formula  symmetry  functional  Drude plasma energy ħΩ_p [eV]  Fermi velocity v_F (rms) [×10⁵ m/s]  ρ_0λ product [×10⁻¹⁶ Ω m²]  smallest intraband plasma frequency [eV]  largest principal value of ω_p [eV]  figure of merit ρλ along the optimal transport axis [×10⁻¹⁶ Ω m²]
Fe3GaB  C2/m  r²SCAN  2.53  2.71  22.4  2.13  2.78  19.5
Hf2ZrTaN  P4/mmm  r²SCAN  4.54  5.12  12.4  4.43  4.59  12.2
Sr3YNi2O8  Amm2  r2SCAN+U  2.35  6.16  57.0  0.51  2.94  36.5
Ti4NbIr  C2/m  r²SCAN  3.11  2.37  13.2  2.72  3.60  10.2